First-principles data

| crystal | system | functional | remark | spin density integrated over the atom's Voronoi cell [electrons] |
|---|---|---|---|---|
| silicon | In_Si defect, charge 0, spin 1/2, about Cs symmetry, nucleus: Si with 3 Si at 2.33 to 2.35 Å and 1 In at 2.53 Å, 4.13 Å from the atom with the most spin, mean of 2 alike | PBEsol on HSE06 geometries | the cell is far too small for this state | 0.019 |